Calculated properties

| crystal | symmetry | case | measured | theory | surface energy [J/m²] |
|---|---|---|---|---|---|
| NaNd2OsO6 | P21/c | (001) surface, ending in half a plane of Nd over O, O, O, NaOs, O, O, O, 2 Nd and O | - | r2SCAN | 1.73 |
| Mg5Rh2(10-11) | #194 | half a layer of Mg termination above Mg and 2 Rh | - | r2SCAN | 1.14 |
| Ba5TeSe4(0 1 0) | #71 | Ba5TeSe4 termination above Ba5TeSe4 | - | r²SCAN+rVV10 | 0.41 |
| YAuSi(0001) | #194 | half a layer of Y termination above AuSi | - | r2SCAN | 1.55 |
| In6SbO12 | R-3 | (14-50) surface, ending in 2 O over In6SbO8 | - | r2SCAN | 1.25 |
| 4H-Ge | P63/mmc | (10-11) surface, ending in Ge over Ge and Ge | Ge (Fd-3m): surface energy 1.06 J/m² ({111} implied) | r2SCAN | 1.17 |
| CaC2 | I4/mmm | (310) surface, ending in CaC2 over CaC2 | - | r2SCAN | 0.73 |
| orthorhombic silicon diselenide(0 1 0) | #72 | Se termination above Si | - | r²SCAN+rVV10 | 0.13 |
| Ti2Ge3Si(1 3 0) | #20 | Ti2Ge3Si termination above Ti2Ge3Si | - | r2SCAN | 1.49 |
| Ba2GeTe2Se2 | P21/m | (10-4) surface, ending in Ba0.5Te0.5 (out of Ba2GeTe2Se2) over half a plane of Ba2GeTe2Se2, Ba1.5GeTe1.5Se2 (out of Ba2GeTe2Se2) and Ba2GeTe2Se2 | - | r²SCAN+rVV10 | 0.47 |
| La6Mg5Ga(0 0 1) | #65 | half a layer of Mg termination above 3 La | - | r2SCAN | 0.88 |
| CaPd3P | Aea2 | (100) surface, ending in half a plane of Ca over Pd | - | r2SCAN | 1.36 |
| CoPdP(1 0 1) | #129 | Pd termination above Co | - | r2SCAN | 1.51 |
| CuTi2O2(PO4)2(1 0 0) | #14 | half a layer of Cu termination above O | - | r2SCAN | 0.82 |
| L21 ThAu2In(1 1 1) | - | half a layer of In termination above Au | - | r2SCAN | 1.05 |
| L21 Pd2MnAl(1 1 0) | - | Pd2MnAl termination above Pd2MnAl | - | r2SCAN | 1.42 |